- ScMg₂Pt₉ (P4/mmm): DFT (r2SCAN) electronic density of states at the Fermi level N(EF) 0.81 per eV per atom
- TaPd5Zn (P4/mmm): DFT (r2SCAN) electronic density of states at the Fermi level N(EF) 0.19 per eV per atom
- Y₂Zr₃Si₄ (P2₁/c): DFT (r2SCAN) electronic density of states at the Fermi level N(EF) 0.61 per eV per atom
- ScTiGe (P4/nmm): DFT (r2SCAN) electronic density of states at the Fermi level N(EF) 0.63 per eV per atom
- LaAs₃ (C2/m): DFT (r2SCAN) electronic density of states at the Fermi level N(EF) 0.31 per eV per atom
- Sc₅Co₅Ga (Cmcm): DFT (r2SCAN) electronic density of states at the Fermi level N(EF) 0.64 per eV per atom
- In2GaSn3 (Cmmm): DFT (r2SCAN) electronic density of states at the Fermi level N(EF) 0.48 per eV per atom
- Hf₃Cu₂Zn₄ (C2/m): DFT (r2SCAN) electronic density of states at the Fermi level N(EF) 0.75 per eV per atom
- In₈Ga₂Sn (C2/m): DFT (r2SCAN) electronic density of states at the Fermi level N(EF) 0.44 per eV per atom
- CaRuSi₃ (I4mm): DFT (r2SCAN) electronic density of states at the Fermi level N(EF) 0.39 per eV per atom
- LaYRhPd (F-43m): DFT (r2SCAN) electronic density of states at the Fermi level N(EF) 0.51 per eV per atom
- Y₂MgSe (R3̄m): r2SCAN+rVV10 electronic density of states at the Fermi level N(EF) 0.67 per eV per atom
- Mg₈InGa₂ (P1̄): DFT (r2SCAN) electronic density of states at the Fermi level N(EF) 0.35 per eV per atom
- Rh₂PdSn₄ (R3̄m): DFT (r2SCAN) electronic density of states at the Fermi level N(EF) 0.38 per eV per atom
- Mg₃CuSi₂ (Pnma): DFT (r2SCAN) electronic density of states at the Fermi level N(EF) 0.34 per eV per atom
- LuNiGa₄ (Cmcm): DFT (r2SCAN) electronic density of states at the Fermi level N(EF) 0.27 per eV per atom